r2SCAN+rVV10 run on α-cristobalite SiO2(101) with 4.9 single silanols per nm², band of the Si-O stretch of OH bonded to Si (mixed with the motion of the slab's own bonds; one mode per cell) at the reacting site after the step O-MoCl3(OH)* + H2O → O-MoCl2(OH)2* + HCl (earlier: MoCl5 binds at O-H and loses Cl as HCl, then H2O replaces the grafted group's Cl with OH, releasing HCl), 1.6 nm² cell (remark: not checked against measurements; the product may have lower forms) finished: IR intensity per cell with the field normal to the surface = 31 km/mol
rev-vdW-DF2 run on bare (0001)-oriented Ru, band of the in-plane vibration of H bonded to three Ru (the lower in wavenumber of 2 such; one mode per cell) at the reacting site after the step aniline → NHPh* + H* (aniline dissociates at a bond to H), A_cell = 1.0 nm² (remark: not checked against measurements; the product may have lower forms) finished: IR intensity per cell with the field normal to the surface = 0.8 km/mol